DFT results

## trigonal HfTiNbN3 (11-20) in P3m1, 4.6-Å-thick slab
r2SCAN results
electron work function: 3.46 eV

## Sc3RhAl3Si2 in P-62m
r2SCAN+rVV10 results
ΔE_f: -0.92 eV/atom

## monoclinic YHOSe in P21/m
r2SCAN+D3(BJ) results
mean atomic volume: 16.5 Å³ per atom

## monoclinic HfTa7C8 in P2/m, neutral V_Ta (site 1 of 5), 32-atom cell, chemical potentials of the pure elements
OFR2 results
remark: doubtful: it includes the strain energy of another functional's geometry
E_form: 4.04 eV

## VPt3S2Se6, Rh substituting for Pt (site 3 of 3) in a sheet, 16.7% Rh
PBEsol results
electron work function: 5.18 eV

## BaHf3N4 in P63/mmc
HSE06 results
average DOS within approximately ±0.4 eV of the Fermi level: 0.229 states/eV per atom

## hexagonal lutetium oxyselenide in P63/mmc, neutral Cu_i, cell size N_atoms = 30
mBEEF results
calculated width of the largest electronic gap close to E_F: 2.159 eV
calculated occupied-unoccupied gap: 0.000 eV

## monoclinic MnPd10 (100) in C2/m, 13.4-Å-thick slab
AM05 results
electron work function: 4.69 eV

## BaFe2F8 in C2, neutral F vacancy (site 2 of 4), 33-atom cell, from the pure elements
r2SCAN results
E_form: 3.86 eV

## Ca2Pt4AgGa3 in P-4m2, neutral Ca interstitial, 40-atom cell
r2SCAN+SOC results
average DOS within approximately ±0.4 eV of the Fermi level: 0.325 states/eV per atom

## hexagonal V2AlN in P63/mmc, neutral Al_V, 32-atom cell, chemical potentials of the pure elements
r2SCAN results
E_form: 1.24 eV

## tetragonal BPSe4 in I-4
PBEsol results
C13: 28.98 GPa
C33: 51.46 GPa
C44: 34.09 GPa
Poisson's ratio (Voigt–Reuss–Hill average): 0.228
isotropic aggregate V_P: 3.603 km/s
shear sound speed (polycrystalline): 2.138 km/s